DFT results

Experiment gives CuAlS2 (I-42d) a hole mass of 1.1 m_e (single crystal, heavy holes, topmost valence band V1, from exciton translation mass 1.0-1.3, exciton reflectivity analysis). Within DFT-r2SCAN, CuAlS2 in P-4m2 is found to have a hole effective mass in the ab plane of 1.1 mₑ and a hole effective mass along c of 1.3 mₑ.